Al5Ag6 (Cm), neutral Ag-site vacancy (site 1 of 6), 33-atom supercell | r²SCAN+D4 | electronic DOS in a window of about ±0.4 eV centered on the Fermi energy: 0.302 states/eV per atom
Ga5InN5Sb (P3m1), substitutional As on the N site (site 3 of 5), 1 out of 15 | r²SCAN+SOC | electronic DOS in a window of about ±0.4 eV centered on the Fermi energy: 0.117 states/eV per atom
MgSrH4 (Cmc21), (010) face, 6.6 Å thick | PBEsol+D3(BJ) | electron affinity χ: 2.42 eV
IrLi2Si3 (P63/mmc), neutral N in an interstitial position, 36-atom supercell | HSE06 hybrid DFT | electronic DOS in a window of about ±0.4 eV centered on the Fermi energy: 0.207 states/eV per atom
GaFeCsF6 (P312), (11-20) face, 8.1 Å thick | r²SCAN+rVV10 | net magnetic moment μ: 0.44 μ_B/atom
Sn2Ti3N5 (C2/m), (100) face, 10.0 Å thick | GGA-PBEsol | E_vac − E_F: 3.81 eV
Rh3RuCa2Si4 (P-4m2) | HSE06 hybrid DFT | electronic DOS in a window of about ±0.4 eV centered on the Fermi energy: 0.278 states/eV per atom
GaNi2GeO6 (R3), substitutional Al on the Ga site, 1 out of 4 | r2SCAN meta-GGA | substitution energy: -2.97 eV
SnN2 (Pa-3), (001) surface, 5.1 Å film | HSE06 hybrid DFT | computed energy gap: 1.15 eV
SnInCuTeSe3 (P1) | PET-MAD-S 1.6+D3(BJ) (machine-learned potential) | volume per atom: 27.7 Å3/atom
corundum-type In2O3 (R-3c), Au substituting for In, 25% Au | r²SCAN+SOC | total spin moment per cell: 1.946 μB | highest spin magnetic moment among all atomic sites: 0.869 μB | magnitude of the largest atomic orbital magnetic moment: 0.295 μB
PdCu2Sn4 (R-3m) | GGA-PBEsol (remark: without LO-TO splitting) | top zone-centre optical mode: 197 1/cm
Al3Zn (P4/mmm), (110) face, 4.0 Å thick | r²SCAN+D3(BJ)-ATM | E_vac − E_F: 4.40 eV
B3P2As (P3m1), neutral As-site vacancy, 24-atom supercell | GGA-PBEsol | mean outward relaxation of the nearest neighbours around the defect: 0.132 Å | maximum change in position of a host atom: 0.132 Å
ordered In0.25Ga0.5Al0.25As (Amm2), neutral antisite Ga on the As sublattice (next to 2 Ga and 2 In), 64-atom supercell | HLE17 | computed largest E_g near the Fermi energy: 0.276 eV | computed energy of the lowest unoccupied state relative to the highest occupied state: 0.276 eV
Ni5Co (P4/mmm), (110) face, 3.5 Å thick | r2SCAN meta-GGA | electronic DOS in a window of about ±0.2 eV centered on the Fermi energy: 1.267 states/eV per atom | degree of spin polarisation around E_F: -74.15 % | highest spin magnetic moment among all atomic sites: 2.031 μB
BiSnAg (R-3m), neutral antisite Ag on the Sn sublattice, 24-atom supercell, elemental reference states | PET-MAD-S 1.6 (machine-learned potential) | defect formation enthalpy ΔH_f: 0.65 eV
RuV2 (I4/mmm), neutral Ru-site vacancy, supercell size: 27 atoms, chemical potential limit: Ru-rich | HSE06 hybrid DFT (remark: doubtful: it includes the strain energy of another functional's geometry) | defect formation enthalpy ΔH_f: 3.80 eV
RhLaGe (P63/mmc), (11-20) face, 8.5 Å thick | r²SCAN+SOC (remark: doubtful: it includes the strain energy of another functional's geometry) | surface energy: 1.24 J/m2
PbYbLi (P-6m2), (11-20) face, 7.3 Å thick | SOGGA | E_vac − E_F: 3.60 eV
In8Pt6Si (R-3) | MS-B86bl | volume per atom: 19.4 Å3/atom
In5Ag4 (C2/m) | GGA-PBEsol | volume per atom: 21.4 Å3/atom
Ru12Mo3V (Imm2) | GGA-PBEsol | average distance from Mo to its 12 nearest neighbors: 2.686 Å
SnNi2Y2 (Immm), (010) face, 11.1 Å thick | r²SCAN+rVV10 | surface energy: 1.47 J/m2
Y4Ba3O9 (R3), substitutional Er on the Y site (site 2 of 4), 1 out of 8 | GGA-PBEsol | cell parameter a: 6.043 Å | cell parameter along the c axis: 25.28 Å | average of the 6 shortest interatomic distances from the doping site: 2.276 Å | change in cell volume per atom: -0.181 %
VSe2 (R3m), nanosheet, 1L nanosheet | HISS | computed energy gap: 1.03 eV
Ru2Co5, (0001) film, about 14 Å thick ({111} on the underlying cubic axes), with Cu for the outermost Ru | MS1 | E_vac − E_F: 4.48 eV
FrScSe2 (P63/mmc), Rb substituting for Fr, 1 in 8 | HSE06 hybrid DFT (remark: doubtful: it includes the strain energy of another functional's geometry) | substitution energy: -0.21 eV
BiNb2Zr2Sb (Cmcm) | BEEF-vdW | electronic DOS in a window of about ±0.4 eV centered on the Fermi energy: 0.574 states/eV per atom
AlFe2Ge (P4/mmm), substitutional Ru on the Fe site, 1 out of 16 | GGA-PBEsol (remark: doubtful) | total spin moment per cell: 0.000 μB
W3TaS2Se6 (P3m1), substitutional N on the S site (site 2 of 2), 1 out of 6 | rev-vdW-DF2 | electronic DOS in a window of about ±0.4 eV centered on the Fermi energy: 0.277 states/eV per atom
Al4NiPtIr2 (P4mm), neutral Al-site vacancy (next to 6 Al, 4 Ir and 4 Pt), 32-atom supercell, elemental reference states | GGA-PBEsol | defect formation enthalpy ΔH_f: 2.13 eV